Calculated properties

[DFT-LDA] CdHgTe₂ (R3m, rhombohedral): volume = 33 Å³ per atom
[sX-LDA] LiAgBiAsO₆ (R3, rhombohedral): volume = 12 Å³ per atom
[HSE] K₂CdSiS₄ (C2, monoclinic): calculated smallest direct gap = 3.970 eV, shear modulus (Hill average) = 7.76 GPa, Young's modulus (Hill average) = 21.37 GPa, Poisson's ratio (Hill average) = 0.377, longitudinal speed of sound in a polycrystal = 3.819 km/s, transverse speed of sound in a polycrystal = 1.698 km/s
[mBJ] MgTlBi (F4̄3m, cubic): mean electron effective mass = 0.25 electron masses